Calculated properties

When the Ru (10-13) GB with a vacancy at the compressed site is calculated with PET-MAD (a learned potential), the segregation energy per defect is -0.317 eV, the boundary energy is 2.02 J/m² and the excess volume is 0.515 Å. When a (10-12) grain boundary in Ru with S in hole 2 and S for its tight atom is calculated with PET-MAD (a learned potential), the segregation energy per defect is -0.874 eV and the excess volume is 1.61 Å. When a 2-fold supercell of the (10-11) ruthenium grain boundary with oxygen occupying interstice 3 is calculated with PET-MAD (a learned potential), the segregation energy per defect is -0.319 eV, the boundary energy is 0.204 J/m² and the excess volume is 0.302 Å. We ran PET-MAD (a learned potential) on a Σ13(320) GB in Cu containing a monovacancy at the open site (3× supercell) and found that its segregation energy per defect is 0.227 eV, its boundary energy is 1.16 J/m² and its excess volume is 0.417 Å.